First-principles data

4H-SiC, F-Ga pair (F_i–Ga_Si), most stable configuration of each charge state / HSE (remark: the pair may not be bound; its two charges lie on unlike sites or axes; not checked against measurements) / (0/-2) charge transition level above the VBM at -1.5% hydrostatic volume change: 1.357 eV / (0/-2) charge transition level above the VBM at +1.5% hydrostatic volume change: 1.372 eV / (0/-2) charge transition level above the VBM at -2% biaxial strain in the (001) plane: 1.445 eV / (0/-2) charge transition level above the VBM at +2% biaxial strain in the (001) plane: 1.114 eV / CTL (0/-2) from the valence band edge at -1% strain, [100] uniaxial loading, most favourable orientation: 1.331 eV / CTL (0/-2) from the valence band edge at +1% strain, [100] uniaxial loading, most favourable orientation: 1.301 eV
monoclinic HfO2 (P21/c, #14), Nb-C pair (Nb_Hf–C_O), most stable configuration of each charge state / HSE (remark: the supercell may bias an open shell's anisotropy; not checked against measurements) / (-1/-2) charge transition level above the VBM at -1.5% hydrostatic volume change: 5.060 eV / (-1/-2) charge transition level above the VBM at +1.5% hydrostatic volume change: 4.907 eV / (-1/-2) charge transition level above the VBM at -2% biaxial strain in the (001) plane: 5.183 eV / (-1/-2) charge transition level above the VBM at +2% biaxial strain in the (001) plane: 4.810 eV / Fermi level above E_V at which the stable charge state changes between -1 and -2, at -1% strain under uniaxial stress along [100]: 5.039 eV / Fermi level above E_V at which the stable charge state changes between -1 and -2, at +1% strain under uniaxial stress along [100]: 4.909 eV